Sb2Te3, Sb knock-on, tetradymite structure, PKA bonded to 6 Te, 140-atom supercell at 0 K, r2SCAN+rVV10 lattice constants, recoil direction [-0.07 1 -0.93 -0.04], 44° off the nearest bond direction, impact parameter 2.0 Å to the Sb atom 3.8 Å ahead, single trajectory at a PKA energy of 9.95 eV; r2SCAN molecular dynamics (remark: may depend on what counts as a vacant site); number of surviving Sb vacancies 1; number of surviving Te vacancies 0.00